Calculated properties

[r2SCAN on r2SCAN+rVV10 geometries] bare Ru(0001), S atom (bonded to H and C, and to 2 Ru of the surface) of intact adsorbed BuSH, coverage 0.99 per nm² (remark: at best metastable, as a reacted form is lower): S Bader charge (ground state) = -0.03 e, Bader atomic charge q(S) in the core-hole final state, hole charge counted = -0.25 e, increase in the adsorbate's Bader electron population with the core hole (an overestimate of the charge transfer) = 0.80
[DFT (PBEsol)] amorphous SiO2 slab bearing 4.1 OH per square nanometer of surface, band of the Si-O stretch of OH bonded to Si (mixed with the bend of OH bonded to Si; motion of the slab's own bonds; one mode per cell) at the reacting site after the step O-H* + SiH2I2 → O-SiH2I* + HI, 1.5 nm² supercell (remark: not checked against measurements; one small patch, and a learned potential made the glass; the product may have lower forms): absolute IR intensity A per cell (E-field perpendicular to the surface) = 53 km/mol
[LAK on r2SCAN geometries] amorphous InGaZnO4 of low density (4.75 g/cm³), O atom (bonded to 2 Ga and 1 Zn; 3.59 Å from the defect) at an O vacancy holding one H (charge +1; as H on metal; the missing O was bonded to 1 In, 1 Ga and 1 Zn; nearest metals Zn at 1.8 Å, Ga at 2.2 Å, In at 2.2 Å, Ga at 3.2 Å and Zn at 3.7 Å) (remark: such values missed their lab check; a learned potential made the glass): nuclear quadrupole coupling constant C_Q of ¹⁷O = 3.89 MHz
[PW6B95-D3(BJ)//ωB97X-D3(BJ)] an intermediate of the gas-phase ligand exchange MoO2Br2 + AlH(CH3)2 → MoH(O)2Br + Al(CH3)2Br, singlet, with both the old and the new bonds (remark: not checked against measurements): enthalpy relative to the separated reactants at 298 K = -101.3 kJ/mol
[r2SCAN molecular dynamics] (2×1)-reconstructed Si(100) surface with one H per dimer atom, to which 1.7 HCl per nm² are then added, recoil ejection of SiH2 from the surface, SiH2 recoiling as a unit along the outward normal, bound to the surface by 2 Si–Si bonds, its Si initially 1.82 Å below the uppermost atom, 1.18 nm² supercell at 0 K (remark: this method missed its lab check on differences between elements' cohesive energies; the threshold for a recoil of one of its atoms alone could be quite different): threshold recoil energy = 6.29 eV, recoil threshold energy normalised by the frozen-atom removal energy = 1.23
[HISS] an O vacancy with added H near the interface of amorphous HfO2 on amorphous InGa3Zn2O8, 0.7 Å into the amorphous InGa3Zn2O8 from interface 2 (remark: one site in one model; a lower structure may be missing; the passivant doesn't stay bonded at the defect; a nearby site is lower; a lower state of another sort isn't counted; includes a wider rearrangement of the stack; its depth differs with its charge; not checked against measurements): energy change on passivation, atoms exchanged with H2 molecules, Fermi level at midgap of amorphous InGa3Zn2O8 (negative if exothermic) = -1.67 eV
[DFT (PBEsol)] Cu [Fm-3m], atomic N_ads on the (100) face, step-site N bonded to 2 step-edge Cu plus 1 step-bottom Cu, non-reconstructed (9 -1 1) slab, steps ∥ [011], 11.4 Å terraces, 7.6 Å of step per adsorbate: height relative to the unrelaxed step edge = 0.18 angstrom, lateral offset from the unrelaxed step edge toward the lower terrace = 1.06 angstrom, nearest N–Cu separation = 1.80 angstrom
[hybrid DFT (HSE06)] interstitial O in amorphous In-Ga-Zn oxide (In:Ga:Zn = 3:1:1), at a site where it rests at charge 0 as a peroxide ion, with O bonded to Zn at 1.96 Å, In at 2.22 Å, In at 2.26 Å, and O bonded to Ga at 2.03 Å, Zn at 2.05 Å, In at 2.59 Å (remark: a learned potential made the glass; not checked against measurements, and a related check on crystals missed; the RPA puts such levels lower in energy; one site in one model): E_CBM - E(2-/0) = 0.85 eV